the gas-phase dissociation AlH2Et → AlH2 + C2H5 was studied in PBE0-D3(BJ)//ωB97X-D3(BJ) (remark: not checked against measurements), where its bond dissociation energy at 0 K equals 3.07 eV.